Calculated properties

With DFT-LDA, we obtain for intermetallic ZnAl2 [Immm] an average DOS within approximately ±0.2 eV of the Fermi level of 0.367 states/eV per atom. Calculations on WTiO4 (tungsten titanium oxide) [I-4m2] with GGA-PBEsol yield an average DOS within approximately ±0.2 eV of the Fermi level of 0.290 states/eV per atom. Calculations on HfNi2GaAs (hafnium nickel gallium arsenide) [I4mm] with GGA-PBE yield an average DOS within approximately ±0.2 eV of the Fermi level of 0.597 states/eV per atom. Calculations on the (100) surface of PtNiSi2 (platinum nickel silicide) [Pmn21] (3.5 Å thin film) with GGA-PBEsol yield an average DOS within approximately ±0.2 eV of the Fermi level of 0.554 states/eV per atom. Calculations on the (0001) surface of C40 niobium digermanide (4.5 Å thin film) with PBE+rVV10L yield an average DOS within approximately ±0.2 eV of the Fermi level of 0.756 states/eV per atom. Calculations on the (110) surface of β-LiAl [Fd-3m] (11.2 Å film) with WC yield an average DOS within approximately ±0.2 eV of the Fermi level of 0.244 states/eV per atom. Calculations on a film with its surfaces parallel to the (100) planes of sodium iron arsenide (thickness t ≈ 14 Å (ordered-cell indices), Pb substitution at the outermost As sites) with GGA-PBEsol (remark: doubtful: the cells may be in different spin or electronic states, so their differences needn't come from the stated change) yield an average DOS within approximately ±0.2 eV of the Fermi level of 0.712 states/eV per atom, a spin polarization around the Fermi energy of -7.85 % and a maximum spin magnetic moment on a single atom of 2.154 μB. Calculations on the (111) surface of iron [Fm-3m] (5.9 Å thin film) with GGA-PBE (remark: doubtful) yield an average DOS within approximately ±0.2 eV of the Fermi level of 1.636 states/eV per atom. Calculations on intermetallic LaAu2 [P6/mmm] with r2SCAN meta-GGA yield an average DOS within approximately ±0.2 eV of the Fermi level of 0.755 states/eV per atom and a mean magnitude of the group velocity on the Fermi surface of 4.859 10⁵ m/s. Calculations on intermetallic CoCu [P-6m2] with GGA-PBEsol yield an average DOS within approximately ±0.2 eV of the Fermi level of 1.052 states/eV per atom, a mean magnitude of the group velocity on the Fermi surface of 3.036 10⁵ m/s, a spin polarization around the Fermi energy of -66.78 % and a maximum spin magnetic moment on a single atom of 1.532 μB. With WC, we obtain for the (100) surface of AuCd-type MoPt (4.5 Å thin film) an average DOS within approximately ±0.2 eV of the Fermi level of 1.248 states/eV per atom. With r2SCAN meta-GGA, we obtain for the (001) surface of intermetallic WMo2 [Fmmm] (13.3 Å thin film) an average DOS within approximately ±0.2 eV of the Fermi level of 0.678 states/eV per atom. Calculations on the (100) surface of Mn2AlSb (manganese aluminum antimonide) [P21] (14.8 Å thin film) with GGA-PBE yield an average DOS within approximately ±0.2 eV of the Fermi level of 0.690 states/eV per atom, a spin polarization around the Fermi energy of -41.53 % and a maximum spin magnetic moment on a single atom of 3.292 μB. With GGA-PBE, we obtain for the (010) surface of W2MoSi6 (tungsten molybdenum silicide) [Fmmm] (15.7 Å thin film) an average DOS within approximately ±0.2 eV of the Fermi level of 0.347 states/eV per atom. Calculations on intermetallic NiCuAl3 [P-3m1] with DFT-LDA yield an average DOS within approximately ±0.2 eV of the Fermi level of 0.187 states/eV per atom. Calculations on the (010) surface of VCoSi (vanadium cobalt silicide) [Pnma] (8.8 Å thin film) with r2SCAN meta-GGA yield an average DOS within approximately ±0.2 eV of the Fermi level of 1.066 states/eV per atom. Calculations on the (10-11) surface of GST124 [R-3m] (3.8 Å thin film) with r2SCAN meta-GGA yield an average DOS within approximately ±0.2 eV of the Fermi level of 0.454 states/eV per atom. Calculations on SnBi [I-4m2] with GGA-PBE yield an average DOS within approximately ±0.2 eV of the Fermi level of 0.541 states/eV per atom and a mean magnitude of the group velocity on the Fermi surface of 10.51 10⁵ m/s. With GGA-PBEsol, we obtain for PdNiGeSi [P21/m] an average DOS within approximately ±0.2 eV of the Fermi level of 0.368 states/eV per atom. With optB88-vdW, we obtain for HfTaSe4 [P2/m] an average DOS within approximately ±0.2 eV of the Fermi level of 0.348 states/eV per atom. Calculations on intermetallic RuNiAl2 [P4/mmm] with r2SCAN meta-GGA yield an average DOS within approximately ±0.2 eV of the Fermi level of 0.327 states/eV per atom and a mean magnitude of the group velocity on the Fermi surface of 5.557 10⁵ m/s. Calculations on the (001) surface of Cu2Sb-type manganese aluminum germanide (11.7 Å thin film) with DFT-LDA yield an average DOS within approximately ±0.2 eV of the Fermi level of 0.709 states/eV per atom, a spin polarization around the Fermi energy of -31.14 % and a maximum spin magnetic moment on a single atom of 1.859 μB. Calculations on CrHf2CN2 [P3m1] with GGA-PBEsol (remark: doubtful) yield an average DOS within approximately ±0.2 eV of the Fermi level of 0.151 states/eV per atom and a spin polarization around the Fermi energy of -64.06 %. With GGA-PBEsol, we obtain for the (010) surface of ordered Hf0.5Ti0.5Si2 [Amm2] (3.6 Å thin film) an average DOS within approximately ±0.2 eV of the Fermi level of 1.144 states/eV per atom. With BLYP, we obtain for a film with its surfaces parallel to the (0001) planes of aluminum (approximately 7 Å thick) an average DOS within approximately ±0.2 eV of the Fermi level of 0.391 states/eV per atom. Calculations on NbSnS4 (niobium tin sulfide) [P2/m] with RPBE yield an average DOS within approximately ±0.2 eV of the Fermi level of 0.451 states/eV per atom. With GGA-PBE, we obtain for a film with its surfaces parallel to the (111) planes of cobalt (approximately 14 Å thick) an average DOS within approximately ±0.2 eV of the Fermi level of 1.110 states/eV per atom, a spin polarization around the Fermi energy of -72.74 % and a maximum spin magnetic moment on a single atom of 1.727 μB. With GGA-PBE, we obtain for RuRh [R-3m] an average DOS within approximately ±0.2 eV of the Fermi level of 1.066 states/eV per atom and a mean magnitude of the group velocity on the Fermi surface of 5.916 10⁵ m/s. With GGA-PBEsol, we obtain for intermetallic RhCoPt2 [C2/m] an average DOS within approximately ±0.2 eV of the Fermi level of 1.420 states/eV per atom, a mean magnitude of the group velocity on the Fermi surface of 2.992 10⁵ m/s, a spin polarization around the Fermi energy of -13.69 % and a maximum spin magnetic moment on a single atom of 1.978 μB. Calculations on the (110) surface of V2MnFe [P4/mmm] (8.0 Å film) with r2SCAN meta-GGA (remark: doubtful) yield an average DOS within approximately ±0.2 eV of the Fermi level of 0.857 states/eV per atom. Calculations on the (110) surface of intermetallic BaHfZn2 [P4/mmm] (5.0 Å thin film) with GGA-PBE (remark: doubtful) yield an average DOS within approximately ±0.2 eV of the Fermi level of 0.622 states/eV per atom. Calculations on the (100) surface of Ge3Si2C [Imm2] (7.3 Å thin film) with DFT-LDA (remark: doubtful: the average over energy may be far from the value at the Fermi level itself, and can even change the other way) yield an average DOS within approximately ±0.2 eV of the Fermi level of 0.166 states/eV per atom.